DFT results

PET-OMAD-S+D3(BJ) (machine-learned potential) predicts that Cd2PI (P3m1, No. 156) has an elastic stiffness constant C11 of 74.13 GPa, an elastic stiffness constant C12 of 43.98 GPa, an elastic stiffness constant C13 of 12.36 GPa, an elastic stiffness constant C33 of 56.09 GPa and an elastic stiffness constant C44 of -4.08 GPa. rev-vdW-DF2 gives a two-dimensional crystal of WMoO6 (Pm, No. 6) (2-layer) (remark: doubtful) an ionization energy of 7.87 eV. MACE-MPA-0 (machine-learned potential) predicts that the fcc Ni(1 1 1) surface (film thickness 9.9 Å) has a surface energy of 2.61 J m⁻². Experimentally, Ni (Fm-3m) has a mean surface energy of 1.94 J/m² (at melting point, in vacuum, zero creep). PBE gives BaSr2TiMoO8 (R3m, No. 160) (remark: doubtful: the cell and its end members may not have kept one structure) an E_mix (ref. Ba3TiMoO8 and Sr3TiMoO8, both R3m) of 9.732 meV per atom. PBEsol predicts that a Hg-on-In substitution (Hg_In) in InGaAlP3 (P3m1, No. 156) (1/4 substitution) (remark: doubtful: the moment doesn't fit the electron count, so bands are partly filled on this k-mesh) has a cell spin magnetic moment of 0.548 μB and a maximum atom-resolved spin moment of 0.063 μB. BLYP gives the MgV2O6(0 1 0) surface (C2/m, No. 12) (film thickness 3.5 Å) an electron affinity (EA) of 4.68 eV. vdW-DF-C09 gives SrCa3Zn2W2O12 (P1, No. 1) (remark: doubtful) a me* of 1.94 m_e. PBE gives the (100) surface of LuZrAu4 (C2/m) (4.4 Å film) a D(EF) of 0.834 states/eV per atom. LDA gives Co2ZnGe (Fm-3m, No. 225) a mean atomic volume of 11.0 A^3/atom. WC gives the (010) surface of TiPtNiAl3 (Amm2) (5.8 Å film) a calculated Eg of 0.00 eV. r2SCAN+rVV10 gives a neutral As antisite on the Al site (As_Al) in Ga5AlAs6 (R3, No. 146) (48-atom simulation cell, with respect to the elemental phases) (remark: doubtful: it includes the strain energy of another functional's geometry) a formation enthalpy of 2.50 eV. HSEsol gives a sheet of InS (P-6m2) (2 layers) a calculated smallest valence-to-conduction band gap at the same k-point of 2.211 eV. When bulk InS (β, orthorhombic) is measured, the smallest direct gap is 2.58 eV.